## Ni8GeSi7 (No. 6)
r2SCAN results
volume: 12.1 Å³/atom

## CuGaSiO4 (No. 9), +3% biaxial strain in the (001) plane
PBE results
energy relative to the unstrained cell: 9.402 meV/atom
mean in-plane stress, positive in tension: 4.032 GPa